Calculated properties

Crystal & Space group & Case & Theory & Remark & Result \\
\hline
Al(CH3)2 adsorbed on Al/Ir-terminated IrAl(110) precovered with 15.6 Ir per nm² & - & 1.02 nm² cell & r²SCAN+rVV10//rev-vdW-DF2 & the same calculation in rev-vdW-DF2 missed its lab check on clean surfaces; an adsorbed state may be short-lived & formation energy (reference species: Al(s), CH$_4$(g), H$_2$(g)) -1.14 eV; E$_{ads}$ − E$_{ads}$(clean surface), positive if weaker -0.50 eV \\
zircon-type hafnium silicate & - & iron-for-hafnium substitution, net spin 6 μB at charge 0 and 5 μB at charge -1 & HISS & the spin is unsure; such values missed their lab check & energy of the effective phonon mode at charge 0, 1D configuration coordinate for the 0/-1 transition 32 meV; ΔE$_{rel}$ at q = -1, initial geometry q = 0 1.61 eV; Huang-Rhys parameter for charge state -1, from the relaxed geometry of charge state 0 44; energy of the effective phonon mode at charge -1, 1D configuration coordinate for the 0/-1 transition 32 meV; luminescence band width at 0 K for capture of an electron by the defect with charge 0 0.61 eV \\
single boron atom on the (0001) face of zinc & - & - & RPBE & the same calculation in r2SCAN+rVV10 missed its lab check on barriers; the adatom is metastable, as it's lower once it enters or rearranges the surface; the adatom is partly embedded, or the surface buckles under it & adatom migration barrier for hopping in the most favorable direction 0.396 eV \\
Si$_2$H$_6$* → 2 SiH$_3$* step on MoSi$_2$(112) (tetragonal, Si-terminated) at an F precoverage of 16.9 atoms per nm² & - & 1.24 nm² cell & harmonic transition-state theory on r²SCAN+rVV10//rev-vdW-DF2 & the same calculation in rev-vdW-DF2 missed its lab check on clean surfaces' barriers; the layer has a lower arrangement that the search missed; the surface itself rearranges; the layer rearranges into a higher form than its reference, and a lower one may exist; may include a further rebuilding of the surface; only an estimate, as no saddle converged & log10 γ (reaction probability per gas-phase collision with the surface, no blocking by the layer, 300 °C) -37.1 \\
gaseous MgCpH & - & name: (cyclopentadienyl)hydridomagnesium & binary-encounter-Bethe (BEB) theory on G0W0 levels//ωB97X-D3(BJ) & not checked against measurements & total ionization cross section at an incident electron energy of 70 eV 15.0 Å²; total ionization cross section at an incident electron energy of 100 eV 14.2 Å²; total ionization cross section at an incident electron energy of 200 eV 10.9 Å²; total ionization cross section at an incident electron energy of 500 eV 6.26 Å²; total ionization cross section at an incident electron energy of 1000 eV 3.76 Å² \\
β-Si$_3$N$_4$(0001) with NH$_2$ and NH coverages of 6.0 and 6.0 nm⁻² & - & band of the antisymmetric C-H stretch of CH3 bonded to N (the lower in wavenumber of 2 such; 2 modes per cell) at the reacting site after the step N-Hf(NH2)(NMe2)2* + NH3 → N-Hf(NH2)2(NMe2)* + HNMe2 (earlier: Hf(NMe2)4 binds at N-H and loses NMe2 as HNMe2, then NH3 replaces the grafted group's NMe2 with NH2, releasing HNMe2), 1.5 nm² cell & r²SCAN+rVV10 & such values missed their lab check in r2SCAN+rVV10; the product may have lower forms & intensity-weighted centroid of the harmonic frequencies 2943 cm^-1; anharmonic vibrational frequency in the Morse approximation 2804 cm^-1; harmonic frequency with H replaced by D 2178 cm^-1 \\
4H-SiC & P63mc & Pd on Si's site, 4H polytype, charge +2, on the Si site with 4 C at 1.89 to 1.90 Å, atom: C with 3 Si at 1.90 Å and 1 Pd at 2.02 Å, 2.0 Å from the defect & DFT (r2SCAN) & - & ground-state Bader charge of C -1.98 e; shift in the QTAIM atomic charge of C from its value in the defect-free crystal 0.75 e \\
the gas-phase ligand exchange InH2(CH3) + SiH4 → InH3 + SiH3CH3 & - & - & transition-state theory with Eckart tunneling on ωB97M-V//ωB97X-D3(BJ) & not checked against measurements & common logarithm of the high-pressure limiting rate coefficient in cm³ molecule⁻¹ s⁻¹ at 100 °C -31.8; common logarithm of the high-pressure limiting rate coefficient in cm³ molecule⁻¹ s⁻¹ at 200 °C -27.8; common logarithm of the high-pressure limiting rate coefficient in cm³ molecule⁻¹ s⁻¹ at 300 °C -25.3; common logarithm of the high-pressure limiting rate coefficient in cm³ molecule⁻¹ s⁻¹ at 400 °C -23.4 \\
IrSi & Pnma & interstitial Br, most stable site, Br takes a site of Si and pushes that atom out, Br next to 6 Ir and 3 Si, host Si displaced off the lattice sites & DFT (r2SCAN) & - & Bader charge on Br -0.17 e; V$_{Bader}$(Br) 16.9 Å³ \\
amorphous oxide of Ga and Zn in the atomic ratio 2:1 & - & Zn atom (bonded to 3 O and 1 H; to 4 O without the defect; 1.84 Å from the defect) at an O vacancy holding one H (charge +1; as H on metal; the missing O was bonded to 2 Ga and 1 Zn; nearest metals Zn at 1.9 Å, Ga at 2.0 Å, Ga at 2.5 Å, Ga at 3.1 Å and Ga at 3.2 Å) & HSE06 on r²SCAN geometries & such values missed their lab check; a learned potential made the glass & C_Q (e²qQ/h) of ⁶⁷Zn 29.7 MHz \\
180° domain wall on the (010) plane of Pca2_1 ZrO$_2$ & - & with the tetragonal pattern reversed and the polar layers in register, which is locally Pbca, at -3% biaxial strain across the polar axis & DFT-PBEsol & not checked against measurements & E$_b$ for whole-wall migration by one step, oxygen staying within its cation tetrahedron 323.4 mJ/m²; change of P across the DW, with O remaining inside its cation tetrahedron 128.9 μC/cm2 \\
hafnium carbide & Fm$\bar{3}$m, No. 225 & silicon diffusing by the vacancy mechanism, on C's site, paired with a vacancy of C, rich limits set by the pure elements or spontaneous vacancies, ignoring other compounds & RPBE on r²SCAN geometries & the same calculation in r2SCAN missed its lab check; diffusion in real samples may be far faster & Hf-rich activation energy for diffusion via equilibrium vacancies 2.68 eV; C-rich activation energy for diffusion via equilibrium vacancies 3.80 eV \\
two-atom system of uncharged Tc and Re in free space & - & lowest electronic state found, classical scattering by the repulsive part of the potential, by centre-of-mass energy & scalar-relativistic r²SCAN & not checked against measurements & diffusion cross section at 100 eV 4.69 Å²; diffusion cross section at 300 eV 3.22 Å²; diffusion cross section at 1000 eV 1.94 Å²; diffusion cross section at 3000 eV 1.09 Å² \\
niobium & Im$\bar{3}$m, No. 229 & F bound to a monovacancy, F next to 5 Nb & DFT (r2SCAN) & not checked against measurements & binding energy E$_b$ between the vacancy and the F interstitial (zero-point vibrations omitted, positive if binding is favourable) 1.63 eV; binding energy E$_b$ between the vacancy and the F interstitial (zero-point vibrations included, positive if binding is favourable) 1.64 eV \\
(0001) face of ruthenium with 25% of its hcp hollows filled by oxygen in a 2×2 superstructure & - & C atom (bonded to O and 2 C; one of 2 alike) of intact adsorbed 2,2,6,6-tetramethyl-3,5-heptanedione (enol), coverage 0.57 per nm² & r²SCAN ΔSCF on r²SCAN+rVV10 geometries & its lab check passed, but had no case like this & C 1s BE (vs. E$_F$, one-point calibration to experiment) 285.66 eV \\
single Y atom adsorbed on clean TiN(100) & - & - & transition-state theory on rev-vdW-DF2 with r²SCAN+rVV10's prefactor & the same calculation in r2SCAN+rVV10 missed its lab check on barriers; the program warned about an electronic state & adatom hop rate per path along the easy diffusion direction at 25 °C 4.7e+10 s⁻¹ \\
am-Ga$_2$O$_3$ & - & Ga atom (bonded to 6 O; 3.95 Å from the defect) at interstitial H (charge -1; as H on metal; nearest metals Ga at 1.5 Å, Ga at 2.4 Å, Ga at 3.1 Å, Ga at 3.2 Å and Ga at 3.3 Å) & HSE06 on r²SCAN geometries & such values missed their lab check; a learned potential made the glass; usually not the lowest form at this charge & ⁷¹Ga quadrupole coupling C_Q (eQV_zz/h) 15.7 MHz \\
molybdenum & Im$\bar{3}$m, No. 229 & ordered alloy with selenium at a site fraction x = 1/16 on the molybdenum sublattice, neutral Mo15Se cell of symmetry Pm-3m, in tension along [100], other stresses relaxed & DFT (r2SCAN) & - & transverse strain ε$_⊥$ orthogonal to [010] and the load under an applied tensile strain of 13.3% -4.0 %; transverse strain ε$_⊥$ orthogonal to [010] and the load under an applied tensile strain of 15% -4.6 %; transverse strain ε$_⊥$ orthogonal to [010] and the load under an applied tensile strain of 17.5% -5.9 % \\
W(001)/orthorhombic Hf$_{0.5}$Zr$_{0.5}$O$_2$/W(001) stack with 6.0 extra O atoms per nm² & - & O atom (bonded to 2 W at 2.19 to 2.20 Å and 2 Hf at 2.23 to 2.25 Å; 2.6 Å from the defect's centre; 1.6 Å into the orthorhombic Hf0.5Zr0.5O2 from the electrode's outer plane that the polarization points away from) at an O vacancy (1.4 Å outside the electrode's outer plane that the polarization points away from) in a stack & LAK ΔSCF on r²SCAN geometries & atoms' shifts narrowly missed their lab check; one small model of the interface; the stack has a lower, rebuilt form; atoms move off their sites; the defect has rebonded away from its first site; the oxide's binding energies are probably too high & Fermi-level-referenced O 1s binding energy (calibrated with one measured line) 530.30 eV \\
(101)-oriented α-cristobalite SiO$_2$ with a single-silanol surface concentration of 4.9 × 10¹⁴ cm⁻² & - & C atom (in a molecule with no bond to the surface; bonded to 3 H and O; one of 3 alike) of intact adsorbed PO(OMe)3, coverage 0.61 per nm² & r²SCAN ΔSCF on r²SCAN+rVV10 geometries & its lab check passed, but had no case like this & C 1s core-level binding energy (CLBE, from the surface's pre-adsorption vacuum level, aligned to one measured peak) 292.79 eV \\
H_O (one H on an O site) in amorphous SnO$_2$ & - & Fermi level at the conduction band minimum, against ½O2 and ½H2 & hybrid DFT (HSE06) & a learned potential made the glass; not checked against measurements; some of its traps are shallow in r2SCAN, and may ionise in a larger cell; at some sites another trap is over 1 eV lower & formation energy standard deviation among defect sites, charge -1 0.86 eV \\
gallium nitride & - & osmium-for-gallium substitution, in its lowest form at each charge & HSEsol & not checked against measurements & V$_{rel}$ (q = 0) 3.6 Å³; strain derivative of the formation energy in charge state 0 under tensile biaxial strain in the (001) plane -125 meV/%; strain derivative of the defect formation energy for uniaxial stress along [100] (tensile strain positive), charge state 0, minimum over defect orientations -60 meV/%; strain derivative of the defect formation energy for uniaxial stress along [100] (tensile strain positive), charge state 0, maximum over defect orientations -5 meV/% \\
reaction Ta(HN(CH3)2)(N(CH3)2)4(NH)* → Ta(N(CH3)2)4(NH)* + HN(CH3)2* on N-terminated ε-TaN(10-11) & - & - & r²SCAN+rVV10//rev-vdW-DF2 & this method puts whole depositions too far uphill & ΔE$_r$ (each adsorbed species calculated separately) -3.20 eV \\
solid Ru(C20H28) (C20H28 has SMILES CC(C)(C)C([c-]1cccc1)C([c-]1cccc1)C(C)(C)C) & - & molecular crystal, space group P21212, 2 formula units per primitive cell, an ordered model of a disordered crystal & r²SCAN-D4//rev-vdW-DF2 & the same calculation in rev-vdW-DF2 missed its lab check on differences between like compounds; melting and decomposition are ignored; this method overstates metal-organics' vapor pressures, on average over tenfold & log10 of the vapor pressure in Pa at 25 °C -2.0; log10 of the vapor pressure in Pa at 125 °C 2.5; log10 of the vapor pressure in Pa at 175 °C 4.0; log10 of the vapor pressure in Pa at 225 °C 5.1; sublimation point at 1 Torr 387 K \\